Calculated properties

## AlBiS [Pnma]
mBEEF results
index of refraction at 589 nm: 2.783
imaginary part of the refractive index at 589 nm: 0.949
index of refraction at 193 nm: 1.619
imaginary part of the refractive index at 193 nm: 1.708